Calculated properties

Al3Lu in Pm-3m, vacant Lu site neighboring a N interstitial; GGA-PBEsol (remark: not checked against measurements); relative formation energy of N (most stable site = 0) under extreme Al-rich conditions, at which a native defect forms at no energy cost: 0.00 eV; relative formation energy of N (most stable site = 0) under extreme Lu-rich conditions, at which a native defect forms at no energy cost: 2.66 eV; defect formation energy relative to the lowest-energy N site, with chemical potentials halfway between their extremes: 1.27 eV
a-In–Ga–Zn–O with cation ratio In:Ga:Zn = 1:4:1, O atom (bonded to 1 In and 2 Ga; 2.78 Å from the defect) at an O vacancy with one H 3.1 Å away (charge -1; as H on metal; the missing O was bonded to 3 Ga; the metals nearest to the vacant site are Ga at 1.6 Å, Ga at 2.3 Å, Ga at 2.6 Å, Ga at 3.0 Å and Zn at 3.2 Å); HSE06 on r2SCAN geometries (remark: such values missed their lab check; a learned potential made the glass; it may ionize in a larger cell; metals trap two of the electrons, and in HSE06 such forms are almost never as stable as charge +1; includes a lasting rearrangement of the glass); NQCC C_Q for ¹⁷O: 5.82 MHz
fluorinated anatase TiO2(101), with 5.2 terminal F and 5.2 bridging F per nm², after adsorbing 5.2 HF per nm², 1.16 nm² cell; r2SCAN+rVV10 (remark: a rebuilt layer, which a real surface needn't reach; from a provisional projection); mean ICOHP of the intact back bonds to F, O before the modification (lifted surface Ti bonded to 1 F of the added atoms): -4.02 eV; mean ICOHP of the intact back bonds to F, O after the modification (lifted surface Ti bonded to 1 F of the added atoms): -3.58 eV
hydroxylated (101) face of α-cristobalite SiO2 with 4.9 OH nm⁻² present as single silanols, band of the antisymmetric N-C stretch of CH3 bonded to N (3 modes per cell) at the reacting site after the step Zn-O-H* + Hf(NMe2)4 → Zn-O-Hf(NMe2)3* + HNMe2 (earlier: ZnMe2 binds at O-H and loses Me as CH4, then H2O replaces the grafted group's Me with OH, releasing CH4), 1.6 nm² cell; GGA-PBEsol (remark: not checked against measurements; the product may have lower forms; rough, from few k-points); I_IR per cell (in-plane, x + y): 55 km/mol
non-crystalline HfO2 carrying 6.7 OH per nm² of surface, Ge atom (bonded to 4 Cl, and to 2 O of the surface) of intact adsorbed GeCl4, coverage 0.84 per nm²; r2SCAN+rVV10 (remark: one small patch, and a learned potential made the glass; at best metastable, as a reacted form is lower); smallest bonded Ge–Cl distance: 2.22 Å; largest bonded Ge–Cl distance: 2.38 Å; shortest Ge(adsorbate)–O(surface) bond length: 1.92 Å; d_max(Ge–O) to the surface: 1.95 Å; Δz above the uppermost heavy atom of the adsorbate-free surface: 0.2 Å
HfZrO4 in P-1, Re on Hf's site, an ordered alloy; DD-RSH-CAM; d_min(Re–O), q = +3: 1.78 Å; displacement of Re from the lattice site in charge state +3: 0.05 Å; d_min(Re–O), q = +2: 1.83 Å; displacement of Re from the lattice site in charge state +2: 0.05 Å; d_min(Re–O), q = +1: 1.94 Å; displacement of Re from the lattice site in charge state +1: 0.04 Å
Pt_5 on single-layer MoSe2, lowest flat-lying form; r2SCAN+rVV10 (remark: the flat form may be barely stable, or a saddle); shortest Pt-Pt bond length in the cluster: 2.52 Å; d_min to surface Se: 2.34 Å; sum of the Bader charges of the cluster atoms: -0.36 e; cluster net spin magnetic moment from Hirshfeld analysis: 1.2 μ_B; adhesion energy of the cluster to the support, without cluster relaxation energy (positive = attractive): 3.85 eV
bare Ir(111) surface, ordered monolayer of the alkyne C20H38 (R-C≡CH → RCC* + ½ H2, R = octadecyl), 4.49 molecules per nm², 2 per cell; rev-vdW-DF2 (remark: not checked against measurements; a thicker slab probably binds a little more strongly); reaction energy per molecule relative to the uncoated surface and gas-phase molecules (negative = favorable): -3.08 eV; reaction energy per unit area relative to the uncoated surface and gas-phase molecules (negative = favorable): -13.8 eV/nm²
Ti_i in amorphous HfO2, charge +4, Fermi level at mid-gap, mean over cells' lowest sites; DD-PBE0 on r2SCAN geometries (remark: not checked against measurements; a learned potential made the glass); solution energy referenced to the isolated Ti atom: -8.15 eV
Ru in P63/mmc, solute Mn on the (0001) surface, unreconstructed, with the A step (close-packed, with a square microfacet), on the vicinal (01-19) surface with terraces 10.5 Å wide on average, between A and B steps in turn, one Mn per 8.1 Å of step, with Mn in place of a top-layer Ru atom in the terrace's middle; GGA-PBEsol; height h above the ideal (unrelaxed) terrace: -0.04 Å; shortest manganese-ruthenium distance: 2.58 Å
trinickel silicide in Pm-3m, Sc diffusing by the vacancy mechanism, starting from Sc on Ni's site and a vacancy of Ni, whose lowest pair has Sc moved to Si's site; r²SCAN; Bader atomic charge of scandium in the transition-state configuration: 1.48 e; magnetic moment of Sc at the transition state: 0 μ_B; relaxation volume ΔV_rel at the transition state: 9.2 Å^3; closest Sc-Ni contact in the saddle-point configuration: 2.47 Å; closest Sc-Si contact in the saddle-point configuration: 2.61 Å
beta-silicon nitride, Ge-on-Si substitution neighboring a Ge-on-Si substitution, charge -1, spin 1/2, about C1 symmetry, nucleus: Si with 4 N at 1.73 to 1.74 Å, 4.51 Å from the atom with the most spin; r2SCAN on HSE06 geometries (remark: this charge is never the stable one); Voronoi atomic spin population ρ: 0.005 electrons
zinc-blende SiC (3C, F-43m) with 3.12% Mn substitution on the C sublattice (1.5×10²¹ dopants/cm³), periodic array of neutral dopants, at the undoped r2SCAN lattice, site symmetry m, no spin-orbit coupling; TASK on r2SCAN geometries (remark: not checked against measurements; another form is close in energy, and other methods may prefer it); magnetic moment per impurity atom: 1 μ_B; site-projected magnetic moment of Mn: 1.44 μ_B; magnetization on the sites adjacent to Mn: -0.20 μ_B
amorphous indium-gallium oxide (1:5 In:Ga), O atom (bonded to 1 In and 2 Ga; 3.86 Å from the defect) at interstitial H (charge -1; as H on metal; nearest metals In at 1.8 Å, In at 2.0 Å, Ga at 2.8 Å, Ga at 2.8 Å and In at 3.2 Å); HSE06 on r2SCAN geometries (remark: such values missed their lab check; a learned potential made the glass; usually not the lowest form at this charge; includes a lasting rearrangement of the glass); NQCC C_Q for ¹⁷O: 6.79 MHz
a-In–Ga–Zn–O with cation ratio In:Ga:Zn = 1:1:2, In atom (bonded to 5 O; 3.76 Å from the defect) at an O vacancy (charge +2; the missing O was bonded to 1 In, 1 Ga and 1 Zn; nearest metals In at 2.2 Å, Ga at 2.3 Å, Zn at 2.4 Å, Zn at 3.2 Å and Zn at 3.3 Å); LAK on r2SCAN geometries (remark: such values missed their lab check, which had only other elements; a learned potential made the glass); nuclear quadrupole interaction constant C_Q(¹¹⁵In): 188 MHz
amorphous In-Ga oxide (In:Ga = 3:1), O atom (of those within 4 Å) whose 1s level changes most at an O vacancy holding one H (charge -1; with two electrons trapped on metals); HSE06 ΔSCF on r2SCAN geometries (remark: not checked against measurements; a learned potential made the glass; without the cell's charged background, about 0.2 eV higher per unit of positive charge; most sites may ionize in a larger cell; some sites aren't minima in HSE06; some sites include a lasting rearrangement of the glass; most sites are probably less stable than at charge +1); O 1s ⟨ΔE_b⟩ over 18 sites (zero at the mean O binding energy of the film without defects): -0.30 eV; lowest O 1s core-level shift among 18 sites, relative to the mean O 1s binding energy of the defect-free film: -0.93 eV; O 1s chemical shift with respect to the average O 1s binding energy in the defect-free film, highest of 18 sites: 0.47 eV; average O 1s binding energy of the 5 sites bonded to 2 In and 1 Ga minus the average for O in the defect-free film: -0.12 eV; O 1s core-level shift (CLS) averaged over the 7 sites with 3 In as bonded neighbours and referenced to the mean O binding energy in the defect-free film: -0.66 eV; average O 1s binding energy of the 3 sites bonded to 3 In and 1 Ga minus the average for O in the defect-free film: -0.07 eV
Re in P63/mmc, free-standing 1.12 nm thick (0001) film, 5 atomic layers, 300 K, current along [11-20], by projection on atomic spheres; r²SCAN; fraction of the ballistic conductance carried by layer 1 from the top: 23.8 %; fraction of the ballistic conductance carried by layer 2 from the top: 14.9 %; fraction of the ballistic conductance carried by layer 3 from the top: 22.5 %
amorphous gallium-zinc oxide (2:1 Ga:Zn), Zn atom (neighbours O at 1.93, 1.94, 2.21 and 2.34 Å; H at 1.75 Å; nearest metal Ga at 2.85 Å; 1.75 Å from the defect) at an O vacancy holding two H (charge +1; as H2; the missing O was bonded to 2 Ga and 2 Zn; nearest metals Ga at 2.2 Å, Ga at 2.3 Å, Zn at 2.3 Å, Zn at 2.4 Å and Zn at 3.4 Å); LAK on r2SCAN geometries (remark: a learned potential made the glass; this form is never the stable one in HSE06); s-like net spin within the atom's PAW radius: 0.039 electrons; p-projected spin density integrated over the atomic PAW sphere: 0.032 electrons; net spin of d character in the atom's projector augmented-wave sphere: 0.016 electrons
InGaZnO4 in P2/m, Ga on Zn's site next to a vacancy of Zn, with its cations ordered, net spin 1 μB at charge +2 and 0 μB at charge +1; r²SCAN (remark: one charge is never the lowest (negative U); from an extrapolated curve; such values missed their lab check); reorganization energy in charge state +2, from the optimized geometry of charge state +1: 1.00 eV; Huang–Rhys factor S for relaxation in charge state +2 from the geometry of charge state +1: 33
C-type yttria, Cu-on-Y substitution, charge +2, spin 1, on the Y site with 6 O at a mean 2.28 Å, about C1 symmetry, nucleus: Y with 6 O at 2.18 to 2.36 Å, 2.27 Å from the atom with the most spin; PBEsol on HSE06 geometries (remark: hardly checked against measurements for such a metal; a lower, rearranged state exists; the isotropic part lacks core polarization); ⁸⁹Y Fermi contact coupling a_iso: 5.03 MHz; ⁸⁹Y dipolar hyperfine coupling constant T (A∥ = A_iso + 2T): -1.04 MHz
Cl-covered Ge(001)-2×1, reaction Si2H6(g) + Cl* → SiH3* + SiH3Cl(g) (exchange with a surface group; the two bonds swap partners) at a surface Ge atom, 2.56 nm² cell; r2SCAN+rVV10; difference in zero-point energy between the transition state and the adsorbed state: -0.03 eV; zero-point vibrational energy (ZPVE) correction to the TS energy, relative to the separated reactants: -0.01 eV; zero-point energy correction to the adsorption energy before reaction: 0.03 eV; zero-point vibrational contribution to the energy of reaction, from isolated reactants to isolated products: 0.04 eV
alpha-aluminum oxide, Os-on-Al substitution, charge +1, spin 1, about C1 symmetry, nucleus: O with 3 Al at 1.85 to 2.00 Å and 1 Os at 1.98 Å, 1.98 Å from the atom with the most spin; DD-PBE0 on HSE06 geometries (remark: not fully relaxed); a_iso(¹⁷O): -2.54 MHz; electron–nuclear dipolar coupling constant T for ¹⁷O (A∥ = A_iso + 2T): -5.53 MHz; C_Q(¹⁷O): -3.75 MHz; Voronoi atomic spin population ρ: 0.068 electrons
pristine m-ZrO2(001), ordered monolayer of the phosphonic acid C18H39O3P (R-PO(OH)2 → RPO3H* + H*, R = octadecyl, H* on a surface anion), 3.73 molecules per nm², 1 per cell; optB88-vdW on rev-vdW-DF2 geometries (remark: not checked against measurements; the surface may rebuild to a lower form; includes a rearrangement of the surface); reaction energy per molecule relative to the uncoated surface and gas-phase molecules (negative = favorable): -5.43 eV
bare TiN(100), C atom (bonded to 3 H and N) of intact adsorbed HNEtMe, coverage 0.86 per nm²; r2SCAN on r2SCAN+rVV10 geometries; net Bader charge of the carbon atom in the ground state: 0.29 e
CuAu-I ordered As2GaIn, Pd-on-Ga substitution, net spin 1 μB at charge 0 and 0 μB at charge -1; r²SCAN (remark: one charge would lose its carrier to a band; from an extrapolated curve; such values missed their lab check); reorganization energy in charge state 0, from the optimized geometry of charge state -1: 0.11 eV; Huang–Rhys factor S for relaxation in charge state 0 from the geometry of charge state -1: 12
4H-SiC (P63mc) with Tl on 1.56% of the Si sites (7.6×10²⁰ cm⁻³), periodic array of neutral dopants, site beside 4 C (hexagonal), at the undoped r2SCAN lattice, site symmetry 3m, no spin-orbit coupling; r²SCAN (remark: not checked against measurements; another form is close in energy, and other methods may prefer it; its carriers are neither clearly free nor bound; the valence band edge is ill-defined); calculated centre of gravity of the minority-spin impurity band in the band gap above the top of the valence band: 0.23 eV; calculated onset of the impurity band in the gap (minority spin, VBM set to zero): 0.15 eV; calculated energy from the top of the valence band to the top of the minority-spin impurity band within the bandgap: 0.33 eV; percentage occupancy of the spin-down (minority) impurity band in the gap: 17 %; projection of the spin-down (minority) in-gap impurity band onto the Tl atom: 13 %; percentage of the dopant-induced minority-spin band in the gap residing on the atoms next to thallium: 30 %
interstitial C near the interface of Al2O3 on 4H-SiC(0001), 0.7 Å into the amorphous Al2O3 from interface 1, the Si face, (0001), of 4H-SiC against Al2O3, bonded to 1 C + 3 Si at charge +2, bonded to 4 Si at charge -2, Fermi level at the VBM of 4H-SiC, against graphite; HISS (remark: one site in one model; includes a wider rearrangement of the stack; the defect moves or rebonds away from this site; not converged with the cell's size; not checked against measurements); formation energy of the -1 charge state: 7.29 eV; formation energy of the -2 charge state: 8.66 eV
added oxygen atom in amorphous TiN, mean over cells; r2SCAN on a learned potential's geometries (remark: a learned potential made the glass; too high, as those sites weren't relaxed in DFT); median energy of its other sites above the most stable: 3.57 eV
F⁻-mediated splitting of Hf(OH)3-OHf(OH)3 (HfO2 model cluster) at its Hf–O bond under aqueous conditions, 6 further explicit waters, etchant at 1 mol/L, a path on which the metal first binds the new group; ωB97M-V/C-PCM//B3LYP-D4 (remark: this method missed its lab check; the change with temperature is unreliable; the metal has fewer neighbors than in many solids, so may react far more easily than its film; the metal may hold too few waters; ωB97M-V's barriers on metals are below measured ones; forms with a further bridge, which can be much lower, were left out); per-bond log10 TST rate (rate in s⁻¹) for 1 M etchant at T = 80 °C: 5.7
gas-phase dissociation CoCp(PF3) → Co(PF3) + Cp; PBE0-D3(BJ)//ωB97X-D3(BJ) (remark: not checked against measurements); bond dissociation energy at 0 K: 4.05 eV
scandium trialuminide in Pm-3m, L12 structure, in shear on (111) along [-1-12], other stresses relaxed; r²SCAN; d(Al–Al) (most elongated Al–Al bond, shear strain γ = 0%): 2.887 Å; d(Al–Al) (most elongated Al–Al bond, shear strain γ = 1.4%): 2.897 Å; d(Al–Al) (most elongated Al–Al bond, shear strain γ = 3.5%): 2.914 Å; d(Al–Al) (most elongated Al–Al bond, shear strain γ = 7%): 2.948 Å; d(Al–Al) (most elongated Al–Al bond, shear strain γ = 10.5%): 2.990 Å; d(Al–Al) (most elongated Al–Al bond, shear strain γ = 14%): 3.043 Å
gaseous MoCp, name: (cyclopentadienyl)molybdenum; binary-encounter-Bethe (BEB) theory on Hartree-Fock orbitals with an ωB97M-V threshold (remark: not checked against measurements); σ_ion (total, electron impact, 8 eV): 0.839 Å²; σ_ion (total, electron impact, 10 eV): 1.85 Å²